Calculated properties

WHfN (P31m), +1.6% (11-20) biaxial strain; r2SCAN (remark: doubtful); ΔE vs. the undeformed cell 10.86 meV atom⁻¹
ZnTe (P63mc), -1% (0001) biaxial strain; LDA; ΔE vs. the undeformed cell 1.799 meV atom⁻¹; average of the two in-plane principal stresses (tension taken as positive) -1.044 GPa